First-principles data

With MACE-MPA-0 (machine-learned potential), we obtain for monoclinic HgPb$_2$Cl$_4$ [#12] (remark: doubtful: it relaxed to a cell whose proportions differ from the given one's by over 8%) a ΔH$_f$ of -1.09 eV per atom.
With r2SCAN, we obtain for monoclinic BaPdTe$_2$O$_6$ [#15] a ΔH$_f$ of -1.48 eV per atom.
Calculations on CuAu-ordered silver indium sulfide with HSE06 yield a ΔH$_f$ of -0.54 eV per atom.
Calculations on tetragonal InAlAsSb [#115] with SCAN (remark: doubtful: it includes the strain energy of another functional's geometry) yield a ΔH$_f$ of -0.28 eV per atom.
Calculations on rhombohedral Zn$_3$InAlSe$_6$ [#146] with PBEsol yield a ΔH$_f$ of -0.66 eV per atom.
Calculations on monoclinic BaCuBiSe$_3$ [#11] with PET-MAD-S 1.6 (machine-learned potential) yield a ΔH$_f$ of -1.04 eV per atom.
With RPA@r²SCAN, we obtain for tetragonal Au$_2$AgZn [#123] a ΔH$_f$ of -0.16 eV per atom.
With r2SCAN, we obtain for trigonal SrLaAg$_2$Si$_2$ [#164] a ΔH$_f$ of -0.51 eV per atom.
With rev-vdW-DF2, we obtain for Ba4Se2STe [Pmmm] a ΔH$_f$ of -2.09 eV per atom.
With PBEsol, we obtain for cubic YCu$_2$Sn [#225] a ΔH$_f$ of -0.40 eV per atom.
Calculations on CdI2-type platinum dioxide with r²SCAN+D3(BJ) yield a ΔH$_f$ of -0.56 eV per atom. When PtO2 (phase not stated) is measured, the formation enthalpy is -133.98 kJ/mol (298 K).
Calculations on CoPt2Ni [P4/mmm] with PBEsol yield a ΔH$_f$ of -0.07 eV per atom.